DFT results

When a Pb_{Sn} center in Nb6FeSn (Pm-3, #200) (1 in 4) is calculated with DFT-PBEsol, the density of states within about 0.4 eV of the Fermi level is 0.996 states/eV per atom, the spin polarisation near the Fermi level is 13.01 %, the net spin moment of the cell is 1.89 μB and the largest spin moment on one atom is 0.861 μB.

We ran optB88-vdW on a Bi_{S} center (site 1 of 2) in TaS2 (R-3m, #166) (1 in 16) and found that its density of states within about 0.4 eV of the Fermi level is 0.490 states/eV per atom.

When a neutral Sc vacancy (site 2 of 3) in Sc5Sb4Bi (Immm) (30-atom cell) is calculated with DFT (LDA), the density of states within about 0.4 eV of the Fermi level is 0.352 states/eV per atom.

We ran DFT-PBEsol on Hf substituting for Pd in B2 PdAl (Pm-3m) (3.7% Hf) and found that its density of states within about 0.4 eV of the Fermi level is 0.346 states/eV per atom.

We ran r2SCAN+rVV10 on a Cu_{Si} center in HfNi2Si2 (I4/mmm, #139) (1 in 10) and found that its density of states within about 0.4 eV of the Fermi level is 0.584 states/eV per atom.

We ran DFT (r2SCAN) on a Mo_{Mn} center (next to 12 Ni) in Mn2CoNi5 (P4/mmm, #123) (1 in 8) and found that its density of states within about 0.4 eV of the Fermi level is 0.713 states/eV per atom, its spin polarisation near the Fermi level is -30.55 %, its net spin moment of the cell is 44.98 μB and its largest spin moment on one atom is 3.699 μB.

When a F_{O} center (site 1 of 2) in Ba2Ir3O9 (I23, #197) (1 in 18) is calculated with DFT (r2SCAN), the density of states within about 0.4 eV of the Fermi level is 0.509 states/eV per atom.

When V4CoOs3 (Im-3m, #229) is calculated with DFT (LDA), the density of states within about 0.4 eV of the Fermi level is 1.220 states/eV per atom, the spin polarisation near the Fermi level is 0.52 %, the shear modulus (Hill average) is 106.2 GPa, the Young's modulus (Hill average) is 285.5 GPa, the highest zone-centre vibration of the computed cell is 293.5 cm⁻¹ and the largest spin moment on one atom is 1.253 μB.

We ran hybrid DFT (HSE06) on CuPd6AuSn4 (P-3m1) and found that its density of states within about 0.4 eV of the Fermi level is 0.272 states/eV per atom.

We ran hybrid DFT (HSE06) on a Mo_{Al} center in cubic Pt3Al (1 in 8) and found that its density of states within about 0.4 eV of the Fermi level is 0.410 states/eV per atom.

We ran HISS on a Ni_{Ir} center in Mg4IrPtSn2 (P-6m2, #187) (1 in 4) and found that its density of states within about 0.4 eV of the Fermi level is 0.177 states/eV per atom.

When LaRu2Ga2B (P4/mmm) is calculated with HISS, the density of states within about 0.4 eV of the Fermi level is 0.225 states/eV per atom.

We ran DFT (r2SCAN) on Ti substituting for Zr (site 1 of 2) in HfZr4N5 (I4/mmm) (12.5% Ti) and found that its density of states within about 0.4 eV of the Fermi level is 0.335 states/eV per atom.

We ran HSE03 on a neutral O_{i} center in Pd5CuAl6 (P2/m, #10) (24-atom cell) and found that its density of states within about 0.4 eV of the Fermi level is 0.217 states/eV per atom.

We ran HSE12 on a neutral H_{i} center in Ag6ZnGa (P4/mmm, #123) (32-atom cell) and found that its density of states within about 0.4 eV of the Fermi level is 0.217 states/eV per atom.

When Sc2ZrCoCu2Al3 (Amm2, #38) is calculated with DFT (LDA), the density of states within about 0.4 eV of the Fermi level is 0.873 states/eV per atom.